Computed values

According to HSE06 (partly with r²SCAN force constants) + T-matrix and Boltzmann transport, tantalum on the carbon site in 4H-silicon carbide (polytype 4H, site C(k), defect charge +1, Ta off-site after relaxation, defect density 1e20 cm^-3, scattering by free carriers excluded, direction-averaged) (remark: the same calculation in r2SCAN missed its lab check on dopants that give free carriers; the defect's scattering is probably a little low; from a small supercell, whose images affect the defect strongly) has a κ_L (300 K, boundary MFP 20 nm) of 21.1 W/(m·K), a κ_L (300 K, boundary MFP 100 nm) of 37.4 W/(m·K) and a κ_L (300 K, boundary MFP 1000 nm) of 52.9 W/(m·K).